Crystal & Symmetry & System & Functional & Remark & Result \\
\hline
MgLaCu2 & Fm-3m & +3.6% biaxial strain in the (111) plane, other dimensions held & HSE12s & doubtful & energy relative to the unstrained cell 16.82 meV/atom \\
CdZn₃Se₂Te₂ & Cm, monoclinic & +1.2% (001) biaxial strain & PET-MAD-S 1.6+D3(BJ) (machine-learned potential) & - & energy relative to the unstrained cell 1.853 meV/atom; mean in-plane stress, positive in tension 0.914 GPa \\